Simulation summary

formula	symmetry	case	functional	result
Pd4Cu3Ga2	#164	-	DFT-PBEsol	atomic volume 13 A^3/atom
AgCuZn2(11-20) surface	#166	4.1 Å thin film	DFT-PBEsol	surface energy σ 1.3 J/m^2
anatase titanium dioxide	#141	gadolinium atom occupying a titanium lattice site (GdTi), site fraction 1/10	OFR2	total spin magnetic moment of the cell 6 μB; maximum spin magnetic moment on a single atom 6.583 μB
Ta2Ru3Pd3	Pmmm	Ni substituting for Pd (next to 2 Pd, 6 Ru and 4 Ta), 1 in 12	optPBE-vdW	electronic density of states near the Fermi level (within about 0.4 eV) 0.788 states/eV per atom
Ca3ZnAl3Ge2(10-10) surface	#189	12.1 Å thin film	DFT-PBEsol	work function 2.9 eV
YSc5N6	P4/mmm	Pb substituting for Sc (site 2 of 3), 1 in 20	r2SCAN+rVV10	substitution energy 7.2 eV
AuTlBr4	#12	ultrathin sheet, layer count 3	HISS+SOC	valence band maximum below the vacuum level 7.6 eV
SrAuAg2	#160	magnesium atom occupying a silver lattice site (MgAg) (10-fold site), site fraction 1/16	DFT-PBEsol	electronic density of states near the Fermi level (within about 0.4 eV) 0.352 states/eV per atom
ordered BeZn0.75Cd0.25S0.5Te1.5	#42	-	DFT (r2SCAN)	formation energy per atom -0.6 eV/atom
infinite-layer CaCuO2	-	-	N12	electronic density of states near the Fermi level (within about 0.4 eV) 0.187 states/eV per atom
HfMoO4	#65	-	DFT-PBEsol	net magnetization 0.3 μ_B/atom
Ti2PtSi2	#127	-	DFT-PBEsol	elastic stiffness coefficient c33 226.4 GPa; elastic stiffness coefficient c44 125.0 GPa; Poisson's ratio from the Hill-averaged bulk and shear moduli 0.258; polycrystalline longitudinal sound velocity 6.372 km s⁻¹; aggregate shear-wave velocity VS 3.639 km s⁻¹; θD from elastic constants 493.9 K